First-principles data

Crystal, Space group, Case, Functional, Mean atomic volume [Å³ per atom]
SrFeF6, R-3, -, r²SCAN+rVV10, 14
GeSi7C8, P-4m2, -, GFN1-xTB (tight binding), 11
Ga₂Na₂S₃Se, "P3m1, no. 156", P = 3 GPa, r²SCAN+D3(BJ), 22
Al₂GaScN₄, "P2/m, no. 10", -, PET-OMAD-S (machine-learned potential), 9